DFT results

crystal	space group	system	functional	V/N [Å^3/atom]
Ni0.938Zn0.062O	No. 225	substitutionally disordered alloy	r2SCAN+U	9.2